According to r2SCAN+rVV10, the (101) surface of HgCdTe2 [I-42d] has a γ_surf of 0.4 J m⁻².
At the DFT-r2SCAN level, a (01-13) slab of Al2Cr2V2O9 [P-3c1] shows a γ_surf of 1.7 J m⁻².
According to DFT-r2SCAN, a (11-20) slab of TlLa15O24 [R-3] has a γ_surf of 0.8 J m⁻².
At the DFT-r2SCAN level, a (0001) slab of Ti2Mo2SnC3 [P6_3/mmc] shows a γ_surf of 1.1 J m⁻².
At the DFT-r2SCAN level, the (010) surface of ZrNbGaGe3 [C2] shows a γ_surf of 1.6 J m⁻².
According to DFT-r2SCAN, a (111) slab of CrB-type HfAl has a γ_surf of 1.9 J m⁻².
At the r2SCAN+rVV10 level, a (101) slab of BiZnO2F [P4mm] shows a γ_surf of 0.9 J m⁻².
At the DFT-r2SCAN level, a (151) slab of Ca4Hf3Ta2N10 [C2/m] shows a γ_surf of 1.1 J m⁻².
At the r2SCAN+rVV10 level, a (010) slab of beta-MgMoO4 [C2/m] shows a γ_surf of 0.6 J m⁻².
At the r2SCAN+rVV10 level, a (11-20) slab of PdBi [P6_3/mmc] shows a γ_surf of 1.0 J m⁻².
At the DFT-r2SCAN level, a (210) slab of ordered In0.25Ga0.75Sb0.75As0.25 [Pmn2_1] shows a γ_surf of 0.4 J m⁻².
According to DFT-r2SCAN, a (110) slab of SrAl2Te4 [I422] has a γ_surf of 0.3 J m⁻².
According to DFT-r2SCAN, a (10-13) slab of Ho2ScHfRe6Ir2 [P3m1] has a γ_surf of 2.6 J m⁻².
At the DFT-r2SCAN level, a (11-21) slab of TiCo6Ge6 [P6/mmm] shows a γ_surf of 1.7 J m⁻².
According to DFT-r2SCAN, a (331) slab of CaYPd6B [F-43m] has a γ_surf of 1.6 J m⁻².
At the DFT-r2SCAN level, a (12-1) slab of Sc5AsS6 [P1] shows a γ_surf of 0.6 J m⁻².
According to DFT-r2SCAN, a (001) slab of W5Ge2 [I4/mmm] has a γ_surf of 1.3 J m⁻².
At the r2SCAN+rVV10 level, a (0001) slab of YInTe2 [P6_3/mmc] shows a γ_surf of 0.2 J m⁻².
According to DFT-r2SCAN, a (010) slab of Mg9Be [Pmmn] has a γ_surf of 0.6 J m⁻².
At the DFT-r2SCAN level, the (0001) surface of Sc2PbC [P63/mmc] shows a γ_surf of 1.5 J m⁻².
At the DFT-r2SCAN level, the (24-1) surface of Sc7Al9O24 [Cm] shows a γ_surf of 1.6 J m⁻².
At the r2SCAN+rVV10 level, a (10-11) slab of sudburyite (PdSb) [P6_3/mmc] shows a γ_surf of 1.0 J m⁻².
According to DFT-r2SCAN, the (10-11) surface of Cu2MnN2 [R-3m] has a γ_surf of 0.8 J m⁻².
According to DFT-r2SCAN, a (021) slab of AgSbO3 [Cmcm] (remark: may be polar) has a γ_surf of 1.0 J m⁻².